Simulation summary

r2SCAN+rVV10 gives Ga1 H5 Mg1 (Pnma, No. 62) a net magnetic moment μ of 0.0 Bohr magnetons per atom.